Calculated properties

Compound & Space group & Case & Functional & Remark & Result \\
\hline
WMo$_{9}$Ge$_{6}$ & C2 & lead on the molybdenum site (6-fold site), 1 in 18 & WC & - & density of states within about 0.4 eV of the Fermi level 0.761 states/eV per atom \\
Y$_{8}$P$_{3}$Se$_{4}$S & R-3m & scandium on the yttrium site (next to 2 P, 1 S and 3 Se), 1 in 16 & r2SCAN & - & lattice constant a 7.996 Å; lattice constant c 19.97 Å; mean distance from the doped site to its 6 nearest neighbours 2.788 Å; change in volume per atom -0.901 % \\
SrCaSn$_{2}$O$_{6}$ & Pmn2$_{1}$ & antimony on the calcium site, 1 in 4 & r2SCAN & - & substitution energy 6.85 eV \\
MnFe$_{8}$ & I4/mmm & - & r2SCAN & - & net magnetic moment 2.12 μB per atom \\
ScFe$_{6}$Ge$_{4}$ & R-3m & - & PET-OMat-S (machine-learned potential) & not the ground state & lowest optical phonon at the zone centre (negative if imaginary) 75.71 cm⁻¹ \\
Pd$_{8}$Ag & - & thin (100)-oriented layer, about 8 Å thick ({110} on the underlying cubic axes) & LDA & - & work function 4.95 eV \\
lithium niobate-type ZnGeO$_{3}$ & - & arsenic on the germanium site, 1 in 8 & HSE06 & - & calculated widest gap near the Fermi level 1.996 eV; calculated gap between filled and empty levels 0.414 eV; net spin moment of the cell 1 μB; largest spin moment on one atom 0.260 μB \\
Y$_{2}$GeAs(010) & Cmcm & 11.1 Å film & LDA & - & density of states within about 0.2 eV of the Fermi level 0.492 states/eV per atom \\
SrAl4O7 & C2/c & As substituting for O (site 1 of 4), 1 in 28 & rev-vdW-DF2 & - & net spin moment of the cell 1 μB; largest spin moment on one atom 0.315 μB \\
RhCo$_{2}$Ni(110) & P4mm & 3.6 Å film & rMS-RPBEl & doubtful: it includes the strain energy of another functional's geometry & surface energy 2.22 J/m² \\
RhPt$_{5}$ & P4/mmm & copper on the platinum site (site 3 of 3), 1 in 45 & PBEsol & - & density of states within about 0.4 eV of the Fermi level 1.468 states/eV per atom \\
LaTiSi & P4/nmm & - & r2SCAN & - & volume 22.7 Å³ per atom \\
Hg$_{4}$SeTe$_{3}$ & Pmn2$_{1}$ & chlorine on the selenium site, 1 in 4 & PET-OMat-S (machine-learned potential) & - & substitution energy -0.70 eV \\
ScZn2Ga2 & I4/mmm & - & OFR2 & - & density of states within about 0.2 eV of the Fermi level 0.226 states/eV per atom \\
CdSn$_{2}$O$_{2}$Br$_{2}$ & - & nitrogen on the oxygen site in a sheet, 16.7% N & LDA & - & net spin moment of the cell 1 μB; largest spin moment on one atom 0.309 μB \\
Au$_{3}$CuIn(001) & P2$_{1}$/c & 8.3 Å film & HSE06 & doubtful: it includes the strain energy of another functional's geometry & surface energy 0.89 J/m² \\
La$_{2}$Rh$_{3}$Hg & R-3m & - & LDA & - & density of states within about 0.4 eV of the Fermi level 0.660 states/eV per atom \\
Mn$_{2}$Fe$_{5}$Co & P3m1 & - & r2SCAN & - & lowest optical phonon at the zone centre (negative if imaginary) 83.64 cm⁻¹ \\
PtBi$_{2}$ & P-3m1 & antimony on the bismuth site, 16.7% Sb & MN12-SX & - & density of states within about 0.4 eV of the Fermi level 0.463 states/eV per atom \\
Sr$_{2}$MgPd$_{4}$Sb$_{3}$ & P-4m2 & neutral antimony vacancy (5-fold site), 30-atom cell, from the pure elements & r2SCAN & - & formation energy 2.81 eV \\
Zr2O & Pnnm & (110) surface, 11.4 Å film & r²SCAN+D3(BJ)-ATM & - & work function 3.34 eV \\
WMo$_{3}$Se$_{4}$Te$_{4}$ & Pmm2 & neutral selenium vacancy (next to 3 Mo), 24-atom cell & RS-DDH & - & calculated widest gap near the Fermi level 0.479 eV; calculated gap between filled and empty levels 0.479 eV \\
InMnF$_{3}$(100) & C2/m & 21.6 Å film & HISS & not the ground state & calculated band gap 3.50 eV \\
CdRh$_{4}$Zn$_{2}$Ge & P4/mmm & - & LDA & - & density of states within about 0.4 eV of the Fermi level 0.383 states/eV per atom \\
Y$_{3}$Ga$_{2}$SnGe & Cm & - & HSE06 & - & transverse speed of sound in a polycrystal 2.731 km/s; elastic Debye temperature 315.5 K \\
Rh$_{2}$AgAuP$_{4}$O$_{16}$ & C2/m & - & r2SCAN & - & density of states within about 0.4 eV of the Fermi level 0.406 states/eV per atom; spin polarisation near the Fermi level -19.06 %; largest spin moment on one atom 0.274 μB \\
InSbTe$_{2}$ & P4/mmm & lead on the antimony site, 1 in 8 & HSE06 & doubtful: it includes the strain energy of another functional's geometry & substitution energy -0.56 eV \\
Ce$_{6}$CoSn$_{2}$ & P-62m & - & mBEEF & doubtful & largest spin moment on one atom 0.998 μB \\
In4ClI3 & Cmmm & neutral I-on-Cl antisite, 32-atom cell, from the pure elements & PET-OMat-S (machine-learned potential) & doubtful: the cell's symmetry or starting geometry may have kept it from a lower structure & formation energy 0.66 eV \\
BiAs$_{3}$Se$_{6}$(100) & P2$_{1}$/m & 21.9 Å film & HSE06 & - & calculated band gap 0.82 eV \\
Hf$_{2}$Zr$_{2}$Ir$_{2}$CoNi & P-4m2 & - & PBEsol+DMFT & - & largest lasting moment of a d shell in the paramagnet 0.806 μB; largest instantaneous moment of a d shell 1.552 μB; mass enhancement of the quasiparticles 1.548 \\
La$_{2}$Sc$_{2}$BiSb & I4mm & - & PBEsol & - & volume 28.3 Å³ per atom \\